First-principles data

compound & space group & case & method & near-Fermi-level density of states (DOS, window half-width ≈ 0.4 eV) [states/eV per atom] \\
\hline
monoclinic Al$_{5}$As$_{4}$Ga$_{3}$N$_{4}$ & Cm & - & HSE & 0.059 \\
hexagonal Li$_{6}$SrZn$_{4}$ & P$\bar{6}$m2 & at the lattice parameters of SrMg$_{6}$Zn$_{4}$ & r2SCAN+rVV10+SOC & 0.457 \\
monoclinic Ag$_{6}$Cu$_{3}$In$_{2}$ & C2/m & at the lattice parameters of Au$_{3}$Ag$_{6}$In$_{2}$ & AM05 & 0.296 \\
orthorhombic HfPbRh & Pnma & at the lattice parameters of HfRhGe & r2SCAN+rVV10 & 0.434 \\